Computed values

[DFT (LDA)] InBiPBr, freestanding sheet, double layer, interlayer rotation 180°, Bi at the In top site: calculated Eg = 0.00 eV
[DFT-PBEsol] TaNb5C6 (P-62m): E_form = -0.55 eV per atom
[DFT-PBE] Fe2NiPtB4 (Pm), 2 + 2 superlattice: mean density of states in a window of roughly ±0.4 eV centred on EF = 0.448 states/eV per atom, spin polarization near the Fermi level = -20.49 %, maximum local spin moment = 0.857 μB
[HSE06@PBE] WSTe, sheet, two layers, parallel, S over W (remark: doubtful): IP = 3.39 eV
[DFT-PBEsol] CsAuO (Cmcm) (remark: doubtful): mh* (harmonic average over directions) = 1.846 m_0
[SevenNet-0 (machine-learned potential)] ordered InP0.5Sb0.5 (#160): E_form = -0.12 eV per atom
[rSCAN] Zr2GeSiO8 (I-4): calculated Eg = 4.65 eV
[DFT-r2SCAN] NiFe (#187) (remark: doubtful: it includes the strain energy of another functional's geometry): E_form = 0.03 eV per atom
[PBEsol+D3] BiSbSeTe2, sheet, two layers, parallel, Te over Te (remark: doubtful): IP = 4.81 eV
[SCAN] Li2VSe2 (#42): mean density of states in a window of roughly ±0.4 eV centred on EF = 0.350 states/eV per atom, spin polarization near the Fermi level = 99.51 %, maximum local spin moment = 2.578 μB
[MACE-MPA-0 (machine-learned potential)] BaSrMn2O6 (#187), (1+1) SL: mean atomic volume = 13.8 Å3/atom
[DFT-HSE06] Bi2Se3, freestanding sheet, 2L, θ = 0°, Se aligned over a deeper Se atom: IP = 5.88 eV
[PBE+D3(BJ)] BiSbSe3, freestanding sheet (remark: doubtful): electron affinity χ = 4.95 eV
[PET-OMat-S (machine-learned potential)] TiGaAl2As4 (P-4m2): G_VRH = 22.34 GPa, isotropic Young's modulus in the Voigt–Reuss–Hill (VRH) scheme = 59.88 GPa, C11 = 103.1 GPa, C12 = 28.53 GPa, C13 = 51.19 GPa, C33 = 95.27 GPa
[SevenNet-l3i5 (machine-learned potential)] Mn2FeCoPt2Ni2 (#99), (1+1) SL (remark: doubtful: it relaxed to a cell whose proportions differ from the given one's by over 8%): E_form = -0.07 eV per atom
[DFT-HSE06] ordered GaTe0.5Se0.5, freestanding sheet, bilayer, one layer rotated by 180°, Te at the hollow site (remark: doubtful): IP = 5.81 eV